DFT results

- Zr (space group P6₃/mmc), in shear on (0001) along [2-1-10], other stresses relaxed: DFT (r2SCAN) Cauchy shear stress τ under 1.4% shear deformation 0.47 GPa, Cauchy shear stress τ under 3.5% shear deformation 1.15 GPa, Cauchy shear stress τ under 7% shear deformation 2.16 GPa, Cauchy shear stress τ under 10.5% shear deformation 2.93 GPa, Cauchy shear stress τ under 14% shear deformation 3.50 GPa, Cauchy shear stress τ under 15.8% shear deformation 3.66 GPa
- B_1 on Rh(111): DFT (PBEsol) (remark: the same calculation in r2SCAN+rVV10 missed its lab check on barriers) adatom migration barrier for hopping in the most favourable direction 0.509 eV
- fluorinated alpha-Al₂O₃(0001), 10.2 F/nm², ligand transfer F* + Al(C2H5)3 → C2H5* + AlF(C2H5)2, which hands C2H5 to a top Al atom (originally bonded to 2 O and 2 F), 1.37 nm² cell: HSE06-D3(BJ)//r2SCAN+rVV10 (remark: not checked against measurements; the starting site has a lower form) E(most strongly bound state found) − E(separated reactants) -2.61 eV, ΔE_rxn from the most strongly bound state found to the separated products 2.05 eV
- CH3CH(CH3)OH adsorbed on Ir(111) precovered with 3.1 acac per nm², 1.61 nm² cell, acac: acetylacetonate: rev-vdW-DF2 (remark: the layer has a lower arrangement that the search missed; the search may have missed a lower arrangement of the layer) net Bader charge of the adsorbate 0.09 e, work function shift upon adsorption 0.05 eV, largest harmonic frequency of the adsorbed species 3497 cm⁻¹
- the reaction SiH3CH3* → SiH2CH3* + H* on Ni/Si-terminated NiSi(111) precovered with 1.9 Me-amd per nm², 1.54 nm² cell, Me-amd: N,N'-dimethylacetamidinate: harmonic transition-state theory on rev-vdW-DF2 (remark: this method missed its lab check on clean surfaces' barriers; the layer rearranges into a higher form than its reference, and a lower one may exist; the search may have missed a lower arrangement of the layer) base-10 logarithm of the per-site reverse rate constant in s⁻¹ at 300 °C and unit coverages 1.1
- AlN (wurtzite, anion-site occupancy: C 4.17%, O 4.17%), stress-free, Al48C2N44O2 cell: HSE06 on r2SCAN+rVV10 geometries (remark: this method missed its lab check) calculated energy band gap (counting any defect levels) 4.78 eV
- amorphous InGaO_x (In/Ga = 1/1), O atom (bonded to 2 In and 1 Ga; 3.10 Å from the defect) at an O vacancy holding two H (charge +2; as one H on metal and a hydroxyl; the missing O was bonded to 3 In and 1 Ga; nearest metals In at 2.0 Å, In at 2.2 Å, Ga at 2.4 Å, In at 2.8 Å and In at 3.8 Å): HSE06 on r2SCAN geometries (remark: such values missed their lab check; a learned potential made the glass) ¹⁷O QCC (C_Q) 4.86 MHz
- cubic Y2O3 (space group Ia-3), Al on Y's site next to interstitial O, charge +1, spin 1/2, on the Y site with 6 O at a mean 2.28 Å, about C1 symmetry, nucleus: Y with 7 O at 2.23 to 2.51 Å, 2.25 Å from the atom with the most spin: PBEsol on HSE06 geometries (remark: this charge is never the stable one; the isotropic part lacks core polarization) A_iso(⁸⁹Y) 4.07 MHz, ⁸⁹Y uniaxial hyperfine constant (A∥ − a_iso)/2 0.20 MHz
- amorphous InZnO_x (In/Zn = 1/2), O atom (bonded to 2 In and 2 Zn; 3.26 Å from the defect) at interstitial H (charge -1; as a hydroxyl; nearest metals Zn at 2.5 Å, Zn at 2.7 Å, In at 2.8 Å, Zn at 2.8 Å and In at 3.1 Å): HSE06 on r2SCAN geometries (remark: such values missed their lab check; a learned potential made the glass; it may ionize in a larger cell; metals trap two of the electrons, and in HSE06 such forms are almost never as stable as charge +1; includes a lasting rearrangement of the glass) ¹⁷O QCC (C_Q) -2.07 MHz
- diamond cubic Si (space group Fd3̄m), complex formed by substitutional B and substitutional Au, net spin 2 μB at charge 0 and 3 μB at charge -1: HISS (remark: the spin is unsure; the pair isn't bound at some charges; such values missed their lab check) E(q = 0, Req of q = -1) − E(q = 0, Req of q = 0) 0.11 eV, Huang–Rhys factor for lattice relaxation after the charge-state change -1 → 0, evaluated in charge state 0 5.1, ħΩ (charge 0, 0/-1 configuration coordinate) 21 meV, E(q = -1, Req of q = 0) − E(q = -1, Req of q = -1) 0.11 eV, Huang–Rhys factor for lattice relaxation after the charge-state change 0 → -1, evaluated in charge state -1 5.1, ħΩ (charge -1, 0/-1 configuration coordinate) 22 meV
- bixbyite In₂O₃ (space group Ia3̄), complex formed by Sn on the In site and N on the O site, charge +1, spin 1/2, on the In site with 6 O at a mean 2.18 Å, about C1 symmetry, nucleus: Sn with 5 O at 2.07 to 2.11 Å and 1 N at 2.12 Å, part of the defect, 2.12 Å from the atom with the most spin: PBEsol on HSE06 geometries (remark: the isotropic part lacks core polarization) a_iso(¹¹⁹Sn) 334 MHz, anisotropic part (A∥ − a)/2 of the ¹¹⁹Sn hyperfine interaction 5.90 MHz
- beta-Ga₂O₃, complex formed by Li on the Ga site and Be on the Ga site, charge 0, spin 1/2, on the Ga site with 4 O at a mean 1.84 Å and the Ga site with 4 O at a mean 1.84 Å, about C1 symmetry, nucleus: Be with 3 O at 1.61 to 1.65 Å, part of the defect, 3.09 Å from the atom with the most spin: hybrid DFT (HSE06) isotropic hyperfine coupling constant for ⁹Be 1.91 MHz, dipolar hyperfine coupling constant T of ⁹Be (A∥ = a_iso + 2T) -0.70 MHz, beryllium-9 nuclear quadrupole coupling constant (NQCC) 1.70 MHz, asymmetry of the EFG tensor 0.45, net unpaired spin inside the atomic Voronoi polyhedron -0.003 electrons, site-projected net spin of s character (PAW sphere) -0.001 electrons
- the gas-phase protolysis SnCl4 + HN(CH3)2 → Sn(N(CH3)2)Cl3 + HCl: ωB97M-V//ωB97X-D3(BJ) transmission coefficient κ (Eckart tunneling, highest TS, 100 °C) 1, transmission coefficient κ (Eckart tunneling, highest TS, 200 °C) 1, transmission coefficient κ (Eckart tunneling, highest TS, 300 °C) 1, transmission coefficient κ (Eckart tunneling, highest TS, 400 °C) 1
- h-BN (space group P63/mmc), C on B's site next to N on B's site, at the measured lattice, charge 0, spin 1/2, about C1 symmetry, nucleus: B with 3 N at 1.46 to 1.48 Å, 2.5 Å from the atom with the most spin: hybrid DFT (HSE06) (remark: in a test radical the isotropic part was over 25% off the all-electron value) isotropic ¹¹B hyperfine coupling constant 13.4 MHz, A_dip(¹¹B) (A∥ = A_iso + 2A_dip) 3.09 MHz
- bare In₀.₅Ga₀.₅As(110) slab, etch step HCl(g) → Cl (on 1 In) + H (on 1 As) (HCl splitting its H-Cl bond, starting over In and As), 1.46 nm² cell: r2SCAN+rVV10 (remark: not checked against measurements; the alloy is an ordered stand-in) binding energy of the reactant to the surface (negative if bound) -0.53 eV, product energy minus the sum of the isolated reactant energies -1.14 eV, ΔE_min of the same dissociation, separated reactants → lowest product found, any bonding -1.25 eV
- AlAs (space group F4̄3m), As PKA, bonded to 4 Al, 144-atom cell at 0 K, kicked about 3° off [110], 33° from pointing at a bonded neighbour, on a line that passes 0.2 Å from the As atom 4.0 Å ahead, one trajectory after a recoil of 32.6 eV: DFT (r2SCAN) (remark: not checked against measurements) stored energy of the relaxed damage 5.79 eV